First-principles data

r²SCAN+rVV10 run on initially bare Pd(111), after adsorbing 11.4 F per nm², 0.79 nm² cell (remark: a rebuilt layer, which a real surface needn't reach; from a provisional projection; its electronic state is in doubt; r2SCAN+rVV10's magnetism here may be an artefact) finished: baseline mean ICOHP per surviving Pd–Pd back bond, prior to modification, surface Pd that goes on to bond 2 added F = -0.91 eV, post-modification mean ICOHP of surviving Pd-Pd back bonds at surface Pd bonded to 2 added F = -0.78 eV